## BaAg<sub>2</sub>HfSe<sub>4</sub> in I222, orthorhombic
r2SCAN+rVV10 results
elastic stiffness constant C<sub>44</sub>: 9.8 GPa
elastic stiffness constant C<sub>55</sub>: 6.2 GPa
elastic stiffness constant C<sub>66</sub>: 17.4 GPa

## Sc3RuC4 in Immm
r2SCAN results
modulus of rigidity: 121 GPa
elastic modulus (E): 300 GPa
transverse contraction ratio: 0.24
volumetric mass density: 5.12 g cm⁻³
K: 188 GPa
universal anisotropy factor A<sub>U</sub>: 0.26

## K<sub>3</sub>DyAs<sub>2</sub>S<sub>8</sub> in C2/c, monoclinic
r2SCAN+rVV10 results
elastic stiffness constant C<sub>44</sub>: 8.0 GPa
elastic stiffness constant C<sub>55</sub>: 14.7 GPa
elastic stiffness constant C<sub>66</sub>: 10.3 GPa
elastic stiffness constant C<sub>15</sub>: 3.6 GPa
elastic stiffness constant C<sub>25</sub>: 1.8 GPa
elastic stiffness constant C<sub>35</sub>: 10.7 GPa

## Fe<sub>3</sub>B<sub>2</sub> in Immm, orthorhombic
r2SCAN results
relative change in magnetic moment per unit volumetric strain, (dM/M)/(dV/V): 0.93
K: 221 GPa

## Cs<sub>2</sub>CrTiS<sub>4</sub> in Fddd, orthorhombic
r2SCAN+rVV10 results
distance to the convex hull: 58 meV per atom
E<sub>coh</sub>: 4.24 eV atom⁻¹
volumetric mass density: 3.33 g cm⁻³

## CaCoF<sub>5</sub> in C2/m, monoclinic
r2SCAN+U results
ratio of bulk modulus to shear modulus: 1.58
longitudinal elastic wave velocity (v<sub>l</sub>): 5.20 km s⁻¹
v<sub>t</sub>: 3.05 km s⁻¹
average sound speed v<sub>avg</sub>: 3.38 km s⁻¹
θ<sub>Debye</sub>: 412 K
κ<sub>min</sub>: 1.1 W m⁻¹ K⁻¹

## CoSbSe in P2/m, monoclinic
r2SCAN results
volume per atom: 18.9 Å^3/atom

## EuHfSi<sub>2</sub>O<sub>7</sub> in C2, monoclinic
HSE06 results
calculated band gap: 2.71 eV